Q: What does PBE0-D3(BJ)/SMD//B3LYP-D4 with 12 explicit outer waters give for the aqueous speciation reaction [NbOCl(OH)2(H2O)2] + Cl⁻ + H⁺ = [NbOCl2(OH)(H2O)2] + H2O (remark: not checked against measurements, and ωB97M-V/SMD's mean absolute error on binding constants is 1.8 log units)?
A: The log_10 K (25 °C) is -1.9.

Q: What does ωB97M-V/SMD//B3LYP-D4 with 12 explicit outer waters plus a DLPNO-CCSD(T) correction found without them give for the aqueous-phase complexation reaction Sn(OH)4(H2O)2 + NO3⁻ + H⁺ ⇌ Sn(NO3)(OH)3(H2O)2 + H2O (ligand, in any protonation state: nitrate) (remark: not checked against measurements, and ωB97M-V/SMD's mean absolute error on binding constants is 1.8 log units)?
A: The log_10 K (25 °C) is 2.4.

Q: What does PBE0-D3(BJ)/SMD//B3LYP-D4 with no outer waters give for the reaction of [Hf(OH)2(H2O)6]²⁺ with NH2OH in water to give [Hf(NH2O)(OH)(H2O)5]²⁺ and 2 H2O (ligand, in any protonation state: hydroxylamine) (remark: not checked against measurements, and ωB97M-V/SMD's mean absolute error on binding constants is 8.1 log units)?
A: The log_10 K (25 °C) is 7.9.